Simulation summary

crystal	symmetry	method	minimum germanium–oxygen bond distance d_min [angstrom]	minimum nickel–oxygen bond distance d_min [angstrom]	minimum zinc–oxygen bond distance d_min [angstrom]
NiZnGeO4	P4122	r2SCAN+U	1.78	2.06	2.09